{"compound": "germanium (Ge)", "system": "In(i), in the lowest form on its migration path", "method": "HSE", "remark": "a rival form or path lies close; the same calculation in r2SCAN missed its lab check", "V_rel (q = +1, EF = VBM) [Å3]": 30.1, "relaxation volume at charge +1, Fermi level at the bottom of the conduction band [Å3]": 38.2}
{"compound": "gas-phase DEA channel RuO2(OH) + e⁻ → RuO2⁻ + OH", "method": "ωB97M-V//ωB97X-D3(BJ)", "remark": "not checked against measurements", "Eth (thermochemical, 0 K) [eV]": 0.75}
{"compound": "Al(acac)I2 adsorbed on Al-terminated θ-CuAl2(001)", "system": "acac: acetylacetonate", "method": "rev-vdW-DF2", "remark": "an adsorbate has partly split", "r_max(C–O), adsorbate-internal bonds [Å]": 1.49, "r_max(Al–I), adsorbate-internal bonds [Å]": 3.20}
{"compound": "polar orthorhombic (Pca21) HfO2 with Cr on 18.8% of the cation sites and compensating vacancies on 4.69% of the O sites", "system": "stress-free, one quasi-random Hf26Cr6O61 cell, single domain, axis 1 the long one and 3 along the polarization as counted from fluorite", "method": "DFT-LDA", "remark": "not checked against measurements", "e33 piezoelectric coefficient [C m⁻²]": -1.46, "e31 piezoelectric coefficient [C m⁻²]": -0.46, "e32 piezoelectric coefficient [C m⁻²]": -0.89, "e15 piezoelectric coefficient [C m⁻²]": -0.28, "e24 piezoelectric coefficient [C m⁻²]": 0.50}
{"compound": "bare W(110)", "system": "reaction HfI4 → HfI4* (between the inhibitors) at a full inhibitor layer of (dimethylamino)trimethylsilane (bound by SiMe3(NMe2) → SiC5H14N* + ½ H2; 2.0 per nm²), 1.48 nm² cell, gas at 10 Pa", "method": "transition-state theory on r2SCAN+rVV10", "remark": "not checked against measurements; from a constrained structure, not a true saddle; other bonds change too; the inhibitors move aside, over an unknown barrier; the top may be a constrained point on the way into the layer; with estimated vibrations", "log kb (base 10, backward reaction, s⁻¹) at 250 °C": -11.8}
{"compound": "non-crystalline SiO2 with 4.1 surface OH groups per square nanometer", "system": "(cyclopentadienyl)tris(dimethylamido)hafnium adsorbed on a full inhibitor layer of acetic acid (bound by AcOH + OH* → C2H3O2* + H2O; 3.4 per nm²), 1.45 nm² cell", "method": "transition-state theory on r2SCAN+rVV10", "remark": "not checked against measurements; one patch of a glass that a learned potential made; the slab has a lower form; with estimated vibrations", "activation energy of non-dissociative desorption at 250 °C (Arrhenius) [eV]": 0.68, "log10 of the pre-exponential for desorption of the adsorbed molecule without reaction, in s⁻¹, at 250 °C": 19.1, "log10 of the molecular desorption rate constant in s⁻¹ at 150 °C": 11.0, "log10 of the molecular desorption rate constant in s⁻¹ at 250 °C": 12.6}
{"compound": "BaTl2", "space_group": "P63/mmc", "system": "r2SCAN structure", "method": "HSE06 + Boltzmann transport with a constant mean free path", "remark": "the same calculation in r2SCAN missed its lab check; the mean Hall coefficient's sign depends on the scattering that is assumed", "apparent carrier concentration from the magnitude of the mean Hall coefficient at 295 K [×10²² cm⁻³]": 1.81, "ratio of Hall mobility to mean free path (in nm) at 295 K [cm2/V·s]": 0.310}
{"compound": "gas-phase reaction Rh(EtCp)(cod) → Rh(CH3)(cod) + cyclo[C(CH2)CHCHCHCH]", "system": "cod: 1,5-cyclooctadiene", "method": "ωB97M-V//PBE0-D3(BJ)", "remark": "not checked against measurements", "enthalpy of reaction at 298 K [kJ/mol]": 321.1}